Simulation summary

| formula | space group | case | method | remark | result |
|---|---|---|---|---|---|
| Si | - | (Bi(Si)–S(Si)) defect complex, net spin 0 μB at charge +1 and 1 μB at charge 0 | HSE06 + one-dimensional multiphonon theory | it has rearranged away from the named sites; from an extrapolated curve; other routes probably dominate; such values missed their lab check badly, and real capture can be far faster | direct nonradiative multiphonon electron capture cross section at T = 300 K, initial charge state +1 2.5e-14 cm²; direct nonradiative multiphonon electron capture cross section at T = 150 K, initial charge state +1 3.7e-14 cm²; direct nonradiative multiphonon electron capture cross section at T = 450 K, initial charge state +1 2e-14 cm²; direct multiphonon electron capture coefficient at 300 K for the defect in charge state +1 5.2e-07 cm³/s; apparent activation energy for thermally activated electron capture, from σn(T) near 300 K, capture at charge +1 -0.01 eV |
| m-ZrO₂ | - | Pt(Zr), net spin 1 μB at charge -3 and 0 μB at charge -4, in a metastable form at charge -4 | DD-r2SCAN + one-dimensional multiphonon theory with HSE06 coupling | one charge is never the lowest (negative U); it has rearranged away from the named sites; a lower electronic state was found; the repulsion is overstated; such values missed their lab check badly, and real capture can be far faster | direct nonradiative multiphonon electron capture cross section at T = 300 K, initial charge state -3 3.2e-21 cm² |
| 4H-SiC | P63mc | vanadium (V, which isn't a vacancy) on Si's site next to interstitial H, on the quasi-cubic site of Si, net spin 1 μB at charge +1 and 2 μB at charge 0 | HSE06 + one-dimensional multiphonon theory | such values missed their lab check badly, and real capture can be far faster | direct multiphonon hole capture cross-section at 300 K, charge state 0 6.2e-20 cm²; direct multiphonon hole capture cross-section at 150 K, charge state 0 4.5e-20 cm²; direct multiphonon hole capture cross-section at 450 K, charge state 0 1e-19 cm²; hole capture coefficient Cp at 300 K by direct multiphonon capture, initial charge state 0 5.7e-13 cm³/s; apparent activation energy Eσ for hole capture at charge 0, from the cross-section near 300 K 0.02 eV |
| ordered Hf₀.₅Zr₀.₅O₂ | Pc, monoclinic | Nᵢ, net spin 0 μB at charge +1 and 1 μB at charge 0 | HISS + one-dimensional multiphonon theory with HSE06 coupling | a lower electronic state was found; one vibration describes it poorly; the carrier changes its orbital on the way; the host also self-traps holes; such values missed their lab check badly, and real capture can be far faster | direct multiphonon hole capture cross-section at 300 K, charge state 0 2.1e-18 cm² |